Computed values

formula & symmetry & functional & net magnetic moment [μB/atom] \\
\hline
Bi & No. 88 & r2SCAN+rVV10 & 0.00 \\